Computed values

Q: What does RPBE//rev-vdW-DF2 give for *NH2 + *O → *NH + *OH over Si-terminated HfSi(210) (cell axes b < c < a)?
A: The reaction barrier referenced to the separately adsorbed reactants is 1.42 eV.

Task: estimate the r2SCAN+rVV10//rev-vdW-DF2 result for the reaction Rh(cod)(Cp)* + O* → Rh(cyclo[CH2CH2CHCHCH2CHCHCH])(Cp)* + OH* on Rh(211) precovered with 7.9 O per nm² (1.78 nm² cell, cod: 1,5-cyclooctadiene) (remark: the same calculation in rev-vdW-DF2 missed its lab check on clean surfaces' barriers; the surface itself rearranges; the layer rearranges into a higher form than its reference, and a lower one may exist; an adsorbate's ring lies on the surface, and has nearly left its metal; the barrier may be too high, as the path starts above the reactants' lowest state; the slab's lower magnetic state isn't used).
Answer: reaction barrier referenced to the separately adsorbed reactants 1.65 eV

Q: What does r2SCAN+rVV10//rev-vdW-DF2 give for the reaction HfNF2* + H* → HfNF* + HF* on Hf/N-terminated HfN(100) (remark: the same calculation in rev-vdW-DF2 missed its lab check; freeing the products takes more than this barrier; the path's real top is probably higher; a lower minimum lies just before the saddle; only an estimate, as no saddle converged; a reactant or product has no intact minimum)?
A: The reaction barrier referenced to the separately adsorbed reactants is 2.84 eV.

Q: What does r2SCAN+rVV10//rev-vdW-DF2 give for the reaction Si3H8* + Cl* → SiH3SiH2SiH2* + HCl* on Si-terminated TaSi2(10-12) precovered with 7.9 Cl per nm² (1.53 nm² cell) (remark: the same calculation in rev-vdW-DF2 missed its lab check on clean surfaces' barriers; the surface itself rearranges; the layer rearranges into a lower form than its reference; an adsorbed state may be short-lived; it may split as it lands; the layer has a lower arrangement that the search missed; the barrier may be too high, as the path starts above the reactants' lowest state; the layer rearranges into a higher form than its reference, and a lower one may exist; may include a further rebuilding of the surface)?
A: The reaction barrier referenced to the separately adsorbed reactants is 2.45 eV.

Q: What does r2SCAN+rVV10//rev-vdW-DF2 give for the reaction Ru(Me-amd)2(CO)2* + O* → Ru(Me-amd)2(CO)* + CO2* on Ru(0001) precovered with 7.5 O per nm² (1.59 nm² cell, Me-amd: N,N'-dimethylacetamidinate) (remark: the same calculation in rev-vdW-DF2 missed its lab check on clean surfaces' barriers; the barrier may be far too high, as the path may not begin at the reactant's lowest pose; the barrier may be too low, as DFT didn't follow the whole path; DFT didn't follow the whole path)?
A: The reaction barrier referenced to the separately adsorbed reactants is 1.90 eV.

Q: What does rev-vdW-DF2 give for the reaction SiCl* + H* → HCl* + Si* on Ni-terminated δ-Ni2Si(100) (axes b < a < c) precovered with 15.3 Si per nm² (in-plane cell area 1.05 nm²) (remark: this method missed its lab check on clean surfaces' barriers; the surface itself rearranges; the barrier may be too high, as the path starts above the reactants' lowest state)?
A: The reaction barrier referenced to the separately adsorbed reactants is 1.75 eV.

Task: estimate the r2SCAN+rVV10//rev-vdW-DF2 result for the reaction RhCl3* + Si* → RhCl2* + SiCl* on Si-terminated MnP-type RhSi(011) (axes b < a < c) precovered with 12.6 Si per nm² (in-plane cell area 1.58 nm²) (remark: the same calculation in rev-vdW-DF2 missed its lab check on clean surfaces' barriers; the surface itself rearranges; the layer rearranges into a higher form than its reference, and a lower one may exist; it may split as it lands; the barrier may be too high, as the path starts above the reactants' lowest state; the search may have missed a lower arrangement of the layer; further bonds break past the saddle).
Answer: reaction barrier referenced to the separately adsorbed reactants 2.41 eV

Task: estimate the RPBE//rev-vdW-DF2 result for the reaction MoCp2Cl2* + H* → MoCp2Cl* + HCl* on Mo(110) precovered with 11.4 H per nm² (in-plane cell area 1.75 nm²) (remark: an adsorbed state may be short-lived; a lower path, on which other bonds change too, may exist; only an estimate, as no saddle converged).
Answer: reaction barrier referenced to the separately adsorbed reactants 3.74 eV

Q: What does RPBE//rev-vdW-DF2 give for the reaction N2H4* + F* → NH2NH* + HF* on Ir(211) precovered with 12.8 F per nm² (in-plane cell area 1.09 nm²) (remark: the layer rearranges into a higher form than its reference, and a lower one may exist)?
A: The reaction barrier referenced to the separately adsorbed reactants is 1.58 eV.

Q: What does RPBE//rev-vdW-DF2 give for ZrF4* + AlCl2* → AlCl2F* + ZrF3* over Al-terminated ZrAl3(110) in the D0_23 structure?
A: The reaction barrier referenced to the separately adsorbed reactants is 0.68 eV.

Q: What does r2SCAN+rVV10//rev-vdW-DF2 give for Ni(tmeda)Cl2* + AlH2* → Ni(tmeda)Cl* + AlH2Cl* on Al-terminated NiAl(100) (tmeda: tetramethylethylenediamine) (remark: the same calculation in rev-vdW-DF2 missed its lab check; the barrier may be too low, as DFT didn't follow the whole path; the barrier may be far too high, as the path may not begin at the reactant's lowest pose)?
A: The reaction barrier referenced to the separately adsorbed reactants is 1.01 eV.

Task: estimate the optB88-vdW//rev-vdW-DF2 result for the reaction H2* + Cl* → HCl* + H* on Si-terminated C54-TiSi2(111) precovered with 10.3 Cl per nm² (in-plane cell area 1.36 nm²) (remark: the same calculation in rev-vdW-DF2 missed its lab check on clean surfaces' barriers; the surface itself rearranges; the layer rearranges into a lower form than its reference; an adsorbed state may be short-lived; the layer has a lower arrangement that the search missed; the barrier may be far too high, as the path may not begin at the reactant's lowest pose; may include a further rebuilding of the surface; a lower path, on which other bonds change too, may exist).
Answer: reaction barrier referenced to the separately adsorbed reactants 1.69 eV and activation barrier for the back reaction starting from separately adsorbed products 1.42 eV

Task: estimate the r2SCAN+rVV10//rev-vdW-DF2 result for the reaction Ni(tmeda)Cl2* + Si* → Ni(tmeda)Cl* + SiCl* on Ni/Si-terminated NiSi(010) (axes b < a < c) (tmeda: tetramethylethylenediamine) (remark: the same calculation in rev-vdW-DF2 missed its lab check; a lower minimum lies just before the saddle; only an estimate, as no saddle converged; further bonds break past the saddle).
Answer: reaction barrier referenced to the separately adsorbed reactants 0.06 eV

Q: What does rev-vdW-DF2 give for the surface step Nb(CH3)3Cl2* + Si* → Nb(CH3)3Cl* + SiCl* on the Si-terminated NbSi2(10-12) surface carrying 13.7 preadsorbed Si per nm² (in-plane cell area 1.53 nm²) (remark: this method missed its lab check on clean surfaces' barriers; an adsorbed state may be short-lived; a ligand has nearly left the adsorbed molecule; the surface itself rearranges; the layer has a lower arrangement that the search missed)?
A: The reaction barrier referenced to the separately adsorbed reactants is 0.79 eV.

Task: estimate the rev-vdW-DF2 result for the reaction Cu(P(CH3)3)(Cp)* + H* → Cu(P(CH3)3)* + CpH* on Al/Cu-terminated θ-CuAl2(101) (remark: this method missed its lab check; a bond is so stretched that an adsorbate may be little more than its pieces; only an estimate, as no saddle converged).
Answer: reaction barrier referenced to the separately adsorbed reactants 0.74 eV

Q: What does optB88-vdW//rev-vdW-DF2 give for the reaction RuF5* + Al* → RuF4* + AlF* on Al-terminated RuAl(100) precovered with 14.9 Al per nm² (1.07 nm² cell) (remark: the same calculation in rev-vdW-DF2 missed its lab check on clean surfaces' barriers; the surface itself rearranges; it may split as it lands; the layer is metastable; the barrier may be too low, as DFT didn't follow the whole path; further bonds break past the saddle)?
A: The reaction barrier referenced to the separately adsorbed reactants is 0.37 eV.

Task: estimate the optB88-vdW//rev-vdW-DF2 result for the reaction Zr(CH3O)(MeCp)2(CH3)* + H* → Zr(CH3O)(MeCp)2* + CH4* on Si-terminated ZrSi2(021) (axes c < a < b) (remark: the same calculation in rev-vdW-DF2 missed its lab check; the saddle is only one stage's, and another may be higher; DFT didn't follow the whole path).
Answer: reaction barrier referenced to the separately adsorbed reactants 1.61 eV

Q: What does r2SCAN+rVV10//rev-vdW-DF2 give for the reaction Ti(CH3)2Cp2* + H* → Ti(CH3)Cp2* + CH4* on N/Ti-terminated TiN(100) (remark: the same calculation in rev-vdW-DF2 missed its lab check)?
A: The reaction barrier referenced to the separately adsorbed reactants is 0.87 eV.

Q: What does optB88-vdW//rev-vdW-DF2 give for the reaction Ni(EtCp)2* + O* → Ni(EtCp)* + cyclo[C(CH2CH3)(O)CHCHCHCH]* on Ni(111) (remark: the same calculation in rev-vdW-DF2 missed its lab check; the path may rise further; only an estimate, as no saddle converged)?
A: The reaction barrier referenced to the separately adsorbed reactants is 0.50 eV.

Q: What does rev-vdW-DF2 give for the MoCl5* + Si* → MoCl4* + SiCl* step on Mo/Si-terminated MoSi2(110) (tetragonal phase) (remark: this method missed its lab check)?
A: The reaction barrier referenced to the separately adsorbed reactants is 0.74 eV.

Q: What does rev-vdW-DF2 give for the reaction MoO2Cl2* + H* → MoO2Cl* + HCl* on Si-terminated Mo3Si(110) precovered with 14.8 H per nm² (1.35 nm² cell) (remark: this method missed its lab check on clean surfaces' barriers; the layer rearranges into a higher form than its reference, and a lower one may exist; an adsorbed state may be short-lived)?
A: The reaction barrier referenced to the separately adsorbed reactants is 1.03 eV.

Task: estimate the RPBE//rev-vdW-DF2 result for the reaction Al(CH3CH(CH2)CH3)3* + NiCl2* → Al(CH3CH(CH2)CH3)3Cl* + NiCl* on Al-terminated Ni2Al3(10-11) (remark: the barrier may be far too high, as the path may not begin at the reactant's lowest pose; only an estimate, as no saddle converged).
Answer: reaction barrier referenced to the separately adsorbed reactants 0.67 eV

Task: estimate the RPBE//rev-vdW-DF2 result for the reaction AlH(CH3)2* + Ti(CH3)Cl3* → AlH(CH3)2Cl* + Ti(CH3)Cl2* on Al-terminated Al3Ti(110).
Answer: reaction barrier referenced to the separately adsorbed reactants 0.63 eV

Task: estimate the RPBE//rev-vdW-DF2 result for WOF4* + Si* → WOF3* + SiF* on tetragonal WSi2(112) (Si termination, precovered with 14.5 Si per nm²) (in-plane cell area 1.24 nm²) (remark: an adsorbed state may be short-lived; the surface itself rearranges; the layer rearranges into a higher form than its reference, and a lower one may exist; the search may have missed a lower arrangement of the layer).
Answer: reaction barrier referenced to the separately adsorbed reactants 0.95 eV